Calculated properties

| Compound | Symmetry | Theory | Remark | Mixing energy relative to RbO3Cl and CsO3Cl in the R3m structure [meV per atom] |
|---|---|---|---|---|
| CsRbO6Cl2 | R3m | LAK | doubtful: it includes the strain energy of another functional's geometry | 8.857 |